{"formula": "bare, unpassivated (101) surface of the anatase polymorph of TiO2", "case": "surface Ti atom (bonded to 5 O, and to Cl of the adsorbate; 0.8 Å below the adsorbate-free surface's top heavy atom) beside intact adsorbed SiMe3Cl, surface coverage 0.86 nm⁻²", "xc": "PBEsol ΔSCF on r²SCAN+rVV10 geometries", "remark": "its lab check passed, but had no case like this; its calibration, in a metal, may not carry over; at best metastable, as a reacted form is lower; less sure for a transition metal in a compound", "core-level Ti 2p3/2 binding energy (from the vacuum level of the adsorbate-free surface, calibrated to one measured line) [eV]": 462.92}
{"formula": "MoOBr3 adsorbed on the Si-terminated Mo5Si3(110) surface", "xc": "rev-vdW-DF2", "remark": "this method missed its lab check on binding energies", "harmonic free energy of adsorption at 10 Pa (200 °C) [eV]": -2.06, "harmonic free energy of adsorption at 10 Pa (300 °C) [eV]": -1.74, "harmonic free energy of adsorption at 10 Pa (400 °C) [eV]": -1.42}